Simulation summary

1. Y2Rh3Ge (space group R-3m): r2SCAN with spin–orbit coupling (remark: not checked against measurements) (ρ₀λ)_a, constant mean free path 20.3 ×10⁻¹⁶ Ω m², ρ₀λ product along c (constant mean free path approximation) 8.19 ×10⁻¹⁶ Ω m², direction-averaged ρ₀λ product (constant mean free path approximation) 13.6 ×10⁻¹⁶ Ω m²
2. TaGa3 (space group I4/mmm), r2SCAN structure: HSE06 (ρ₀λ)_a, constant mean free path 53.9 ×10⁻¹⁶ Ω m², ρ₀λ product along c (constant mean free path approximation) 48.0 ×10⁻¹⁶ Ω m², constant-mean-free-path ρλ (harmonic mean over the three principal axes) 51.8 ×10⁻¹⁶ Ω m²
3. LuPd2Si (space group Pnma, #62), r2SCAN-relaxed structure, c < b < a: PBEsol (ρ₀λ)_a, constant mean free path 34.3 ×10⁻¹⁶ Ω m², product of bulk resistivity and electron mean free path for current along b, with constant mean free path 18.6 ×10⁻¹⁶ Ω m², ρ₀λ product along c (constant mean free path approximation) 43.4 ×10⁻¹⁶ Ω m², constant-mean-free-path ρλ (harmonic mean over the three principal axes) 28.3 ×10⁻¹⁶ Ω m²
4. L12 InZr3, r2SCAN-optimized geometry: r2SCAN with spin–orbit coupling product of bulk resistivity and electron mean free path, ρ₀λ, for constant mean free path 14.9 ×10⁻¹⁶ Ω m²
5. Pt2Ta (space group Cmcm, #63), r2SCAN-relaxed structure, c < b < a: r2SCAN with spin–orbit coupling (ρ₀λ)_a, constant mean free path 21.0 ×10⁻¹⁶ Ω m², product of bulk resistivity and electron mean free path for current along b, with constant mean free path 16.1 ×10⁻¹⁶ Ω m², ρ₀λ product along c (constant mean free path approximation) 14.3 ×10⁻¹⁶ Ω m², constant-mean-free-path ρλ (harmonic mean over the three principal axes) 16.7 ×10⁻¹⁶ Ω m²
6. Al3Ir (space group P63/mmc, #194), r2SCAN-optimized geometry: r2SCAN (ρ₀λ)_a, constant mean free path 34.6 ×10⁻¹⁶ Ω m², ρ₀λ product along c (constant mean free path approximation) 19.7 ×10⁻¹⁶ Ω m², constant-mean-free-path ρλ (harmonic mean over the three principal axes) 27.6 ×10⁻¹⁶ Ω m²
7. α-ThSi2-type lanthanum disilicide: TASK (remark: not checked against measurements) (ρ₀λ)_a, constant mean free path 14.7 ×10⁻¹⁶ Ω m², ρ₀λ product along c (constant mean free path approximation) 16.2 ×10⁻¹⁶ Ω m², direction-averaged ρ₀λ product (constant mean free path approximation) 15.1 ×10⁻¹⁶ Ω m²
8. Lu2Zn17 (space group R-3m), r2SCAN structure: HSE06 (ρ₀λ)_a, constant mean free path 19.9 ×10⁻¹⁶ Ω m², ρ₀λ product along c (constant mean free path approximation) 18.7 ×10⁻¹⁶ Ω m², constant-mean-free-path ρλ (harmonic mean over the three principal axes) 19.5 ×10⁻¹⁶ Ω m²
9. YWC2 (space group Pnma), r2SCAN structure, axes b < a < c: PBEsol (ρ₀λ)_a, constant mean free path 33.1 ×10⁻¹⁶ Ω m², product of bulk resistivity and electron mean free path for current along b, with constant mean free path 17.3 ×10⁻¹⁶ Ω m², ρ₀λ product along c (constant mean free path approximation) 19.1 ×10⁻¹⁶ Ω m², constant-mean-free-path ρλ (harmonic mean over the three principal axes) 21.4 ×10⁻¹⁶ Ω m²
10. NNi2W3 (space group P4132, #213), r2SCAN-optimized geometry: LAK product of bulk resistivity and electron mean free path, ρ₀λ, for constant mean free path 40.0 ×10⁻¹⁶ Ω m²
11. Nb4N5 (space group I4/m), r2SCAN structure: LAK (ρ₀λ)_a, constant mean free path 36.5 ×10⁻¹⁶ Ω m², ρ₀λ product along c (constant mean free path approximation) 7.15 ×10⁻¹⁶ Ω m², constant-mean-free-path ρλ (harmonic mean over the three principal axes) 15.4 ×10⁻¹⁶ Ω m²
12. La6Pd13Zn4 (space group Im-3m, #229), r2SCAN-optimized geometry: LAK product of bulk resistivity and electron mean free path, ρ₀λ, for constant mean free path 26.1 ×10⁻¹⁶ Ω m²
13. GaLi2Rh (space group F-43m, #216): LAK (remark: not checked against measurements) product of bulk resistivity and electron mean free path, ρ₀λ, for constant mean free path 9.43 ×10⁻¹⁶ Ω m²
14. CuHfSi (space group Pnma, #62), r2SCAN-relaxed structure, b < a < c: r2SCAN with spin–orbit coupling (ρ₀λ)_a, constant mean free path 14.1 ×10⁻¹⁶ Ω m², product of bulk resistivity and electron mean free path for current along b, with constant mean free path 21.4 ×10⁻¹⁶ Ω m², ρ₀λ product along c (constant mean free path approximation) 23.7 ×10⁻¹⁶ Ω m², constant-mean-free-path ρλ (harmonic mean over the three principal axes) 18.8 ×10⁻¹⁶ Ω m²
15. Ca2Ge3Li (space group Pnnm, #58), crystal structure from r2SCAN, cell edges c, a, b in order of increasing length: LAK (ρ₀λ)_a, constant mean free path 75.0 ×10⁻¹⁶ Ω m², product of bulk resistivity and electron mean free path for current along b, with constant mean free path 731 ×10⁻¹⁶ Ω m², ρ₀λ product along c (constant mean free path approximation) 18.0 ×10⁻¹⁶ Ω m², constant-mean-free-path ρλ (harmonic mean over the three principal axes) 42.7 ×10⁻¹⁶ Ω m²
16. CaGaSn (space group P63/mmc, #194), r2SCAN-optimized geometry: r2SCAN with spin–orbit coupling (ρ₀λ)_a, constant mean free path 110 ×10⁻¹⁶ Ω m², ρ₀λ product along c (constant mean free path approximation) 83.7 ×10⁻¹⁶ Ω m², constant-mean-free-path ρλ (harmonic mean over the three principal axes) 99.4 ×10⁻¹⁶ Ω m²
17. YIrSn (space group Pnma), r2SCAN structure, axes b < a < c: r2SCAN with spin–orbit coupling (ρ₀λ)_a, constant mean free path 13.7 ×10⁻¹⁶ Ω m², product of bulk resistivity and electron mean free path for current along b, with constant mean free path 16.6 ×10⁻¹⁶ Ω m², ρ₀λ product along c (constant mean free path approximation) 43.7 ×10⁻¹⁶ Ω m², constant-mean-free-path ρλ (harmonic mean over the three principal axes) 19.3 ×10⁻¹⁶ Ω m²
18. tetragonal tin monophosphide: TASK (remark: not checked against measurements) (ρ₀λ)_a, constant mean free path 9.03 ×10⁻¹⁶ Ω m², ρ₀λ product along c (constant mean free path approximation) 75.5 ×10⁻¹⁶ Ω m², direction-averaged ρ₀λ product (constant mean free path approximation) 12.8 ×10⁻¹⁶ Ω m²
19. LiCu2Ge (space group Fm-3m): RPBE (remark: not checked against measurements) product of bulk resistivity and electron mean free path, ρ₀λ, for constant mean free path 9.86 ×10⁻¹⁶ Ω m²
20. As4Mo5 (space group I4/m, #87), r2SCAN-optimized geometry: LAK (ρ₀λ)_a, constant mean free path 39.4 ×10⁻¹⁶ Ω m², ρ₀λ product along c (constant mean free path approximation) 9.60 ×10⁻¹⁶ Ω m², constant-mean-free-path ρλ (harmonic mean over the three principal axes) 19.4 ×10⁻¹⁶ Ω m²
21. Ni3Ti-type Pd3Ti, r2SCAN-optimized geometry: PBEsol (ρ₀λ)_a, constant mean free path 48.4 ×10⁻¹⁶ Ω m², ρ₀λ product along c (constant mean free path approximation) 31.0 ×10⁻¹⁶ Ω m², constant-mean-free-path ρλ (harmonic mean over the three principal axes) 40.8 ×10⁻¹⁶ Ω m²
22. La2Rh2Cd (space group P4/mbm), r2SCAN structure: r2SCAN (ρ₀λ)_a, constant mean free path 28.0 ×10⁻¹⁶ Ω m², ρ₀λ product along c (constant mean free path approximation) 18.3 ×10⁻¹⁶ Ω m², constant-mean-free-path ρλ (harmonic mean over the three principal axes) 23.8 ×10⁻¹⁶ Ω m²
23. L12 PdCu3 (space group Pm-3m): RPBE (remark: not checked against measurements) product of bulk resistivity and electron mean free path, ρ₀λ, for constant mean free path 8.54 ×10⁻¹⁶ Ω m²
24. PdSn4 (space group Ccce), r2SCAN structure, axes c < a < b: PBEsol (ρ₀λ)_a, constant mean free path 16.8 ×10⁻¹⁶ Ω m², product of bulk resistivity and electron mean free path for current along b, with constant mean free path 19.6 ×10⁻¹⁶ Ω m², ρ₀λ product along c (constant mean free path approximation) 17.2 ×10⁻¹⁶ Ω m², constant-mean-free-path ρλ (harmonic mean over the three principal axes) 17.8 ×10⁻¹⁶ Ω m²